Computed values

r2SCAN gives Ti2CuIn (space group P4/mmm) a colour parameter L* of 77, an a* (CIELAB colour) of -1, a CIELAB b* (+ yellow, − blue) of 3 and a colour coordinate C* (CIELAB) of 4.
r2SCAN predicts that NiPd2Cu3 (space group P4/mmm) has a Ni 3d projected DOS at the Fermi level (states/eV per Ni atom) of 1.28, a Pd 4d projected DOS at the Fermi level (states/eV per Pd atom) of 0.22 and a Cu 3d projected DOS at the Fermi level (states/eV per Cu atom) of 0.18.
r2SCAN+rVV10 predicts that Ca2SnSe3 (space group Immm) has an electron DOS effective mass of 0.75 m_0, a CB effective density of states at room temperature of 1.6e+19 per cm³, an energy offset of the second conduction band from the first of 0.58 eV, a m_h of 0.31 m_0, a valence-band density-of-states effective mass of 1.4 m_0 and a N_V (300 K) of 4.4e+19 per cm³.
r2SCAN predicts that Y3Mg3Ag2Ga (space group P-62m) (remark: metallic, and in good metals electrons carry most of the heat) has a K/G of 3.34, a longitudinal elastic wave velocity (v_l) of 4.18 km s⁻¹, a transverse speed of sound of 1.93 km s⁻¹, a mean sound speed of 2.18 km s⁻¹, a Debye temp. of 227 K and an amorphous limit of the lattice thermal conductivity of 0.55 W m⁻¹ K⁻¹.
r2SCAN shifted to the HSE06 gap+SOC predicts that KTlPb2Cl6 (space group R3) has a direct absorption edge (α = 1 μm⁻¹) of 3.04 eV, a calculated excess of the optical onset over the energy gap of 0.01 eV, a direct absorption edge (α = 10 μm⁻¹) of 3.71 eV, a direct-transition absorption coefficient α(589 nm) of 0.00 per μm and a theoretical maximum power conversion efficiency of a 0.5 μm thick solar cell from direct absorption of 3.9 %.
r2SCAN gives KHgRu2O8 (space group P-1) a convex hull distance ΔE_hull of 90 meV/atom, a cohesive energy of 3.97 eV per atom, a mass density of 5.06 g/cm3 and a ΔE_f with SOC of -0.916 eV per atom.
r2SCAN gives YMg2Co (space group P-1) a number of interstitial electrons per formula unit of 0.11.
r2SCAN gives Y2Mg3Zn2 (space group C2/m) a volume of 23 A^3/atom.